Within PET-OMAD-S (machine-learned potential), Pb2ZnS2Se (space group P3m1) (remark: without LO-TO splitting) is found to have a top zone-centre optical mode of 260 1/cm.
Within r²SCAN, ordered Cd0.75Zn0.25S (space group P-43m) (ε_biax = +1% in the (001) plane) is found to have a mean atomic volume of 23.9 A^3/atom.
TlSe-type TlInS2 (applied [001]–[100] shear of +4.5%) was studied in r²SCAN, where its energy relative to the unstrained structure equals 1.591 meV/atom and its shear stress equals 0.446 GPa.
CoCu (space group Cm) was studied in SevenNet-l3i5 (machine-learned potential), where its Hill shear modulus equals 64.32 GPa, its Young's modulus E in the Hill approximation equals 174.6 GPa, its Voigt-Reuss-Hill Poisson ratio ν_VRH equals 0.357, its polycrystalline longitudinal sound velocity equals 5.709 km/s, its polycrystalline transverse sound velocity equals 2.691 km/s and its Debye temperature from elastic wave velocities equals 400.1 K.